crystal; case; functional; remark; Hf 4f core-level shift relative to the free HfF₄ molecule (solid BE from E_F, molecular BE from E_vac) [eV]
O-enriched TiN(001)/monoclinic HfO₂(010)/TiN(001) heterostructure (O excess of 3.7 nm⁻²); mean line of the regular Hf atoms 3 to 5.5 Å from the metal in the monoclinic HfO2(010) in a stack; LAK ΔSCF on r2SCAN geometries; "one small model of the interface; the oxide's binding energies are probably too high"; -8.18